| formula | space group | system | functional | remark | result | lab value |
|---|---|---|---|---|---|---|
| Li5HfNAs2 | P4/mmm | - | LDA | doubtful: the k-mesh, or the interpolation on it, may be too coarse | density of electronic states g(E) within roughly 0.2 eV on either side of the Fermi level 0.105 states/eV per atom | - |
| Ga3AlAs3Sb | Amm2 | - | r²SCAN+D4 | - | electron effective mass 0.11 mₑ | - |
| 3C-SiC | F-43m | +3% biaxial strain in the (001) plane | PBEsol | - | static relative permittivity 10.7 | unstrained SiC (3C, F-43m): static permittivity = 10 |
| intermetallic AgCd | #221 | - | SCAN | - | density of electronic states g(E) within roughly 0.2 eV on either side of the Fermi level 0.246 states/eV per atom; average band velocity magnitude at E_F 15.71 10⁵ m/s; VRH shear modulus G 17.65 GPa; Hill-averaged Young's modulus 49.83 GPa; elastic stiffness coefficient c11 94.77 GPa; elastic stiffness coefficient c12 93.53 GPa | - |
| gallium aluminum nitride (GaAlN₂) | #156 | - | SevenNet-0 (machine-learned potential) | - | volume per atom 11.2 Å³/atom | - |
| gallium aluminum arsenide (Ga₅AlAs₆) | #6 | - | GFN1-xTB (tight binding) | without LO-TO splitting | highest-frequency Γ mode without LO–TO splitting 322 1/cm | - |
| gallium aluminum antimonide (GaAlSb₂) | #115 | - | PET-OMAD-S+D3(BJ) (machine-learned potential) | - | VRH shear modulus G 27.89 GPa; Hill-averaged Young's modulus 71.51 GPa; elastic stiffness coefficient c11 98.15 GPa; elastic stiffness coefficient c12 23.32 GPa; elastic stiffness coefficient c13 42.70 GPa; elastic stiffness coefficient c33 78.75 GPa | - |
| LaPt3B | P6/mmm | +0.8% biaxial strain in the (0001) plane | r²SCAN+rVV10 | - | density of electronic states g(E) within roughly 0.2 eV on either side of the Fermi level 0.396 states/eV per atom | - |
| Sn₂GeSiO₈ | #35 | - | HSE06@PBE | - | computed direct band gap 2.940 eV | - |
| Al₆P₅As | #156 | - | GFN1-xTB (tight binding) | without LO-TO splitting | highest-frequency Γ mode without LO–TO splitting 429 1/cm | - |
| CrSBr | - | free-standing 2D crystal | HSE06 | - | largest on-site spin moment 3.027 μB | - |
| ScInN2 | R-3m | +2% biaxial strain in the (0001) plane | PBEsol | - | strain along the (0001) plane normal -1.059 % | - |